Simulation summary

Crystal & System & Theory & Remark & Stable charge state for EF from EV to EC in Si0.75Ge0.25 [e] \\
\hline
B on Si's site with added H near the interface of pseudomorphic Si0.75Ge0.25 on Si(001) & depth in Si = 3.4 Å, relative to interface 1 & HISS & one site in one model; shallow levels aren't counted & 0.00 \\
O interstitial near the interface of SiO2 and Si0.75Ge0.25(110) strained to Si & 0.3 Å into the amorphous SiO2 from interface 1, bonded to 2 Si at charge 0 & TASK & one site in one model; shallow levels aren't counted; the defect moves or rebonds away from this site & 0.00 \\